[PET-OMAD-S (machine-learned potential)] AlInGa4P4Sb2 (No. 1): B_0 = 65 GPa
[GGA-PBEsol] BiSbTe3 (P21/m): B_0 = 23 GPa
[HSE06 hybrid DFT] MgTiPtPd (No. 216): B_0 = 156 GPa
[GGA-PBEsol] CaInVF6 (No. 149): B_0 = 32 GPa
[HSE06 hybrid DFT] Sr2CuZnN (No. 123): B_0 = 53 GPa
[MACE-MPA-0 (machine-learned potential)] W2Nb3C5 (No. 187): B_0 = 362 GPa
[DFT-LDA] ZrIrSb (No. 216): B_0 = 183 GPa
[GGA-PBEsol] Rb2SnCd2Te4 (No. 12): B_0 = 21 GPa
[r2SCAN meta-GGA] ScYAl2N4 (P2/m): B_0 = 218 GPa
[rVV10] ZnWS4 (No. 15): B_0 = 35 GPa
[GGA-PBEsol] HfPtAg (No. 107): B_0 = 172 GPa
[HSE06 hybrid DFT] Ni2AgIn (No. 123): B_0 = 135 GPa
[GGA-PBEsol] Pb3S2Cl2 (No. 12): B_0 = 22 GPa
[GGA-PBEsol] Sc2MgO4 (No. 160): B_0 = 150 GPa
[GGA-PBEsol] Ca6Mg2CuAg3 (No. 107): B_0 = 34 GPa
[GGA-PBEsol] ZrSiC2 (Cm): B_0 = 179 GPa
[GGA-PBEsol] WVRu6 (P-6m2): B_0 = 322 GPa
[PET-OMAD-S (machine-learned potential)] Pb2Si3Ge5 (No. 160): B_0 = 55 GPa
[GGA-PBEsol] VMnGa (I4mm): B_0 = 200 GPa
[GGA-PBEsol] HfAuCuZn (No. 216): B_0 = 152 GPa
[PET-OMat-S (machine-learned potential)] TaPtCoAl (No. 99): B_0 = 205 GPa
[GGA-PBEsol] SrMg5P4 (No. 164): B_0 = 61 GPa
[MACE-MPA-0 (machine-learned potential)] CsKOsO4 (No. 82): B_0 = 18 GPa
[PET-OMat-S (machine-learned potential)] Zr3NiAgCuAl3 (No. 174): B_0 = 116 GPa